Computed values

- HgSe2Te3Zn4 (space group P1, #1): r2SCAN+rVV10 ionisation energy of a hydrogen-like donor 9.3 meV, donor Bohr radius 65.0 Å, total (electronic + ionic) dielectric constant ε0 for screening of a point charge 11.9